Computed values

compound	system	theory	remark	result
LiNbO3-type LiTaO3	Rh incorporated on the Li sublattice	r2SCAN with HSE06 band edges	less sure for a partly filled d or f shell; the host's gap is unsure	(2−/0) charge transition level above the VBM 4.42 eV; (2−/0) charge transition level below the CBM 1.02 eV
clean W(110)	O atom (bonded to H and O, and to W of the surface) of intact adsorbed H2O2, adsorbed at an areal density of 0.88/nm²	r2SCAN ΔSCF on r2SCAN+rVV10 geometries	its lab check passed, but had no case like this; at best metastable, as a reacted form is lower	EB(O 1s) (EF = 0, calibrated to one experimental line) 533.11 eV
Cu(cod) adsorbed on Al/Cu-terminated θ-CuAl2(101)	cod: 1,5-cyclooctadiene	rev-vdW-DF2	this method missed its lab check	energy of formation from Cu(s), CH4(g) and H2(g) 7.47 eV
interfacial Bi in the Mo(110)/Al2O3(0001) coincidence interface (alpha polymorph of Al2O3, Al-terminated)	1 solute per 0.77 nm², 11:4 surface unit cell match, twist angle 7.1°, Al2O3 strain 2.4% and -3.9%	DFT-PBEsol	not checked against measurements; an idealized interface, with no sites tried inside the Al2O3; the cell's two interfaces act on each other across the thin layer	solute segregation energy to the lowest-energy site from a substitutional site in bulk Mo (negative if bound) -1.90 eV